First-principles data

Within r2SCAN+rVV10, the (11-20) facet of LaY3Rh3PtSbTe3 (P6_3mc) is found to have a surface energy of 1.18 J/m2.

Within hybrid DFT (HSE06), Ca4Sn4Te7Se (I4mm) is found to have a theoretical band gap of 0.87 eV.

WMoS8 (P1) was studied in vdW-DF-cx, where its formation energy equals -0.54 eV/atom.

Within phonons at Γ and the response to a field (r2SCAN), RbGe3As3 (Pnma) (temperature: 300, bands: hse06, carriers: holes, doping: 19) is found to have a static permittivity, as AMSET was given it of 10.6 and a polar phonon's effective energy of 12 meV.

Within r2SCAN+rVV10, C2O2F6 (C2) is found to have a formation energy of -1.59 eV/atom.

Within vdW-DF-cx, Li3BC2 (P-3m1) is found to have a density of 1.60 g/cm³, an energy above competing phases of 89 meV/atom and a states at Fermi level of 0.10 per eV per atom.

The (11-20) facet of MoZnGa3 (R-3m) was studied in DFT (r2SCAN), where its work function equals 4.07 eV.

The (010) surface of KVO3 (Pma2) was studied in DFT (r2SCAN), where its surface energy equals 0.23 J/m2.

Ba4SrO4 (I4mm) was studied in DFT (r2SCAN), where its width of the clear window above the lowest plasmon equals 0.00 eV, its width of the hyperbolic range of photon energy equals 0.00 eV, its chroma C* equals 29, its lightness L* equals 46, its redness a* equals 27 and its yellowness b* equals 12.

Within DFT (r2SCAN), the (211) facet of Mo8B3 (P4) is found to have a surface energy of 2.98 J/m2.

Within Boltzmann equation in r2SCAN+U, WBO3 (P6_3/m) is found to have a share of the lattice thermal conductivity that is tunnelling between modes at 300 K by the Boltzmann equation in r2SCAN+U of 0.68 % and a mean width of the phonons, as a share of their frequency, at 300 K by the Boltzmann equation in r2SCAN+U of 1.04 %.

The (0001) surface of Al6MoO12 (R-3) was studied in DFT (r2SCAN), where its surface energy equals 1.24 J/m2.

Ca4TlPb3 (Im-3m) (wavelength: 800, thickness: 10) was studied in PBEsol, from the optical spectrum, where its plasma energy of the free electrons equals 6.18 eV.

orthorhombic LaYO3 (Pnma) was studied in DFT (r2SCAN), where its volume equals 15.3 Å³/atom.

Within DFT (r2SCAN), the (001) facet of CuGaSi2As4 (I-4) (remark: may be polar) is found to have a surface energy of 0.94 J/m2.

Within DFT (r2SCAN), Pd3SnO8 (Pm) is found to have a lattice thermal conductivity along a at 300 K by the Boltzmann equation in r2SCAN of 20.39 W/(m K), a lattice thermal conductivity along b at 300 K by the Boltzmann equation in r2SCAN of 67.94 W/(m K), a lattice thermal conductivity along c at 300 K by the Boltzmann equation in r2SCAN of 23.53 W/(m K), a free path beyond which half of the heat is carried at 300 K by the Boltzmann equation in r2SCAN of 96.5 nm, a mean lattice thermal conductivity with one isotope of each element at 300 K by the Boltzmann equation in r2SCAN of 39.67 W/(m K) and a share of the heat-carrying phonons' scattering that is by four-phonon collisions at 300 K by the Boltzmann equation in r2SCAN of 3.7 %.

Within Boltzmann equation in r2SCAN+rVV10, Au2SbAsTe2 (P21/c) (temperature: 300) is found to have a mean lattice thermal conductivity at 300 K by the Boltzmann equation in r2SCAN of 2.42 W/(m K), a lattice thermal conductivity in its worst direction at 300 K by the Boltzmann equation in r2SCAN of 1.42 W/(m K), a ratio of the best direction's lattice thermal conductivity to the worst's at 300 K by the Boltzmann equation in r2SCAN of 2.35, a mean width of the phonons, as a share of their frequency, at 300 K by the Boltzmann equation in r2SCAN of 1.10 % and a share of the lattice thermal conductivity that is tunnelling between modes at 300 K by the Boltzmann equation in r2SCAN of 3.64 %.

NiGa2O4 (Imma) was studied in r2SCAN+U+rVV10, where its density equals 6.21 g/cm³ and its energy above competing phases equals 6 meV/atom.

Within r2SCAN+rVV10, TiSeS (P-3m1) is found to have a formation energy of -1.41 eV/atom.

Within DFT (r2SCAN), Zn4In2As3I5 (Pmm2) is found to have an electronic permittivity by r2SCAN of 6.89.

Within DFT (r2SCAN), Pd3Pt2In3 (Cmmm) is found to have a density of 13.01 g/cm³, an energy above competing phases of 20 meV/atom, a cohesive energy of 4.40 eV/atom and a states at Fermi level of 0.35 per eV per atom.

ZnSc12N13 (I4/m) was studied in DFT (r2SCAN), where its volume equals 11.3 Å³/atom.

Within r2SCAN, harmonic, Mg3Ta6O11 (P-3m1) is found to have a lowest optical phonon at Γ (negative if imaginary) by r2SCAN of 116 cm⁻¹, a highest phonon at Γ without the LO shift by r2SCAN of 699 cm⁻¹, a lowest phonon among the waves that double the cell (negative if imaginary) by r2SCAN of 48 cm⁻¹, a most imaginary phonon (negative, or 0 if there is none) by r2SCAN of 0 cm⁻¹, a top of the phonon spectrum by r2SCAN of 728 cm⁻¹ and a mean phonon frequency by r2SCAN of 357 cm⁻¹.

Within TASK, AgIn5Se8 (P-42m) is found to have a theoretical excess of the least direct gap over the band gap in TASK of 0.11 eV.

CdIn2GeN4 (I-42m) was studied in r2SCAN+rVV10, where its theoretical band gap equals 0.44 eV.

tin disulfide (SnS2) (Fd-3m) was studied in strained cells' stresses (r2SCAN), where its longitudinal modulus, as AMSET was given it equals 84 GPa.

The (001) facet of Au2Zn3 (Cmcm) was studied in r2SCAN+rVV10, where its work function equals 4.81 eV.

Within rev-vdW-DF2, Si2AsP (R3m) is found to have a net magnetic moment of 0.00 μB/atom.

Within DFT (r2SCAN), Re2BeB2 (P4/mbm) is found to have a root-mean-square Fermi velocity of 5.23 10⁵ m/s, a plasma frequency along a of 2.75 eV, a plasma frequency along b of 2.75 eV and a plasma frequency along c of 4.07 eV.

In4Te3 (R-3m) was studied in DFT (r2SCAN), where its root-mean-square Fermi velocity equals 7.50 10⁵ m/s, its plasma frequency along a equals 5.09 eV, its plasma frequency along b equals 5.09 eV and its plasma frequency along c equals 4.41 eV.

Within hybrid DFT (HSE06), Y2CF2 (P6_3mc) is found to have a theoretical least direct gap of 2.04 eV.

The (210) facet of Cs2KSb (F-43m) was studied in r2SCAN+rVV10 (remark: may be polar), where its surface energy equals 0.35 J/m2.